Simulation summary

2H-Se2W, strontium substituting for tungsten (Sr_W) by DD-RSH-CAM (remark: this charge state isn't settled) -> r_min(Sr–Se), charge state q = -3 2.77 Å, displacement of Sr from the lattice site in charge state -3 0.01 Å